Calculated properties

Q: What does DFT (r2SCAN) give for Au4Cu4Zn (#139)?
A: The magnitude of C_Q(Au) is 35.9 MHz and the highest-frequency Au NQR line is 19.3 MHz.

Task: estimate the PBE0 result for the nitrogen-vacancy pair (N(O)–V(O)) in rhombohedral AlLaO3 (#167) (remark: N_O–v_O(+5) may not be converged).
Answer: (5+/3+) thermodynamic transition level above the valence band edge 1.32 eV

Task: estimate the DFT (r2SCAN) result for AgF11Ir2 (#140).
Answer: V_zz at the Ir nucleus 0.74 ×10²¹ V/m², η of the EFG at Ir 0.30, magnitude of C_Q(Ir) 14.6 MHz and highest-frequency Ir NQR line 7.39 MHz

Q: What does hybrid DFT (HSE06) give for Rb3Na2US6 (C2/m)?
A: The largest sphere-integrated U moment magnitude is 0.26 μB and the largest sphere-integrated S moment magnitude is 0.25 μB.

Task: estimate the r²SCAN+rVV10 shifted to the HSE06 gap result for ordered FeTe0.75Se0.25 (#35).
Answer: n_∞ 3.22, ion-clamped dielectric constant 10.4, refractive index at a wavelength of 589 nm 4.20, long-wavelength birefringence 0.644, birefringence at 589 nm 1.498 and photon energy at which the direct absorption coefficient reaches 1 μm⁻¹ 1.61 eV

Task: estimate the r²SCAN with HSE06 band edges result for Hf on Mg's site in MgO (Fm-3m).
Answer: zero-phonon line (ZPL) for hole capture at q = +1 5.59 eV, relaxation energy for hole capture in charge state +1 1.28 eV, avg. phonon energy (h⁺ capture at q = +1) 80 meV, lower-bound Huang-Rhys factor for capture of a hole by the defect with charge +1 16.0, ΔE_b (classical, nonradiative hole capture, q = +1) 3.62 eV and luminescence band maximum for radiative capture of a hole by the defect with charge +1 4.31 eV

Task: estimate the r²SCAN+rVV10 result for K2CeCrSe4 (P2/m).
Answer: DOS(E_F) 0.54 per eV per atom and unrenormalized Sommerfeld coefficient γ_0 10.24 mJ/(mol K²)

Task: estimate the r²SCAN+SOC result for YCoSi (P4/nmm).
Answer: magneto-crystalline anisotropy energy density K_MCA 0.084 MJ/m³ and magnetic anisotropy energy (MAE) 0.028 meV per magnetic atom

Task: estimate the r²SCAN+SOC result for In2N2Sr (#194) (remark: The undoped crystal's own electrons and holes change the coefficient by 10 μV/K or more up to 10¹⁹ per cm³ at 900 K, and the second set's often at heavier doping and lower temperature too. Those values hang on the gap, and on giving electrons and holes the same relaxation time. r2SCAN usually makes a gap too narrow. HSE06 gives these bands a gap of 1.12 eV).
Answer: intrinsic thermopower at 300 K with a scattering rate proportional to the density of states -1024 μV K⁻¹

Q: What does r²SCAN with HSE06 band edges give for a vanadium-on-strontium substitution in Au2BaO8Sr4 (#139)?
A: The ΔE_b (classical, nonradiative hole capture, q = 0) is 0.50 eV.

Task: estimate the r²SCAN+U result for kieserite-type FeSO4·H2O (at 300 K).
Answer: phonon thermal conductivity in the a direction inside one 100 nm grain 3.5 W m⁻¹ K⁻¹, single-grain lattice thermal conductivity κ_l (b axis, 100 nm grain) 2.7 W m⁻¹ K⁻¹ and κ_L ∥ c (within one 100 nm grain) 2.7 W m⁻¹ K⁻¹

Task: estimate the DFT (r2SCAN) result for iridium-193 Mössbauer spectra of IrPPt (#14).
Answer: quadrupole splitting ΔE_Q of Ir 1.61 mm/s, V_zz at the Ir nucleus 9.23 ×10²¹ V/m² and η of the EFG at Ir 0.91

Q: What does HSE06+SOC give for GeSbS (Pnna)?
A: The intrinsic Seebeck coefficient along the a axis at 900 K is -694 μV K⁻¹, the intrinsic Seebeck coefficient along the b axis at 900 K is -654 μV K⁻¹ and the undoped c-axis Seebeck coefficient at 900 K is -777 μV K⁻¹.

Task: estimate the r²SCAN+rVV10 with HSE06 band edges result for the potassium triselenide (110) (Cmc21)/bismuth telluride (0001) (R-3m) interface.
Answer: ΔE_v (K2Se3 relative to Bi2Te3) 0.14 eV and ΔE_c (K2Se3 relative to Bi2Te3) 1.54 eV

Q: What does DFT (r2SCAN) give for FeIr5Sc6 (#71)?
A: The E_hull is 30 meV per atom, the energy of cohesion is 6.31 eV/atom, the DOS(E_F) is 0.21 per eV per atom, the unrenormalized Sommerfeld coefficient γ_0 is 5.9 mJ/(mol K²), the ρ is 10.73 g/cm³ and the formation energy per atom including spin-orbit coupling is -0.923 eV/atom.

Task: estimate the hybrid DFT (HSE06) result for a copper-on-lanthanum substitution in amorphous La40O60 (remark: this method missed its lab check; a learned potential made the glass).
Answer: σ of the vertical level E − E_V over sites, q = -1 → -2 0.26 eV and σ of the vertical level E − E_V over sites, q = -2 → -1 0.36 eV